Computed values

According to DD-RSH-CAM, the Ti_Si defect in 4H-carborundum (site 2a, first coordination shell 4 × C, average site–C distance 1.88 Å) has a r_min(Ti–C), charge state q = 0 of 1.99 Å, a titanium displacement from the lattice site in the 0 charge state of 0.05 Å, a r_min(Ti–C), charge state q = -1 of 2.05 Å and a titanium displacement from the lattice site in the -1 charge state of 0.08 Å.